Compound & Symmetry & System & Functional & Remark & Transition level ε(+/0) measured down from the CBM [eV] \\
\hline
Y3ONS2 & C2/m & F(S) defect, lattice site 4i, frac. coords [0.22, 0, 0.15] & r²SCAN with HSE06 band edges & further charges may be stable & 0.07 \\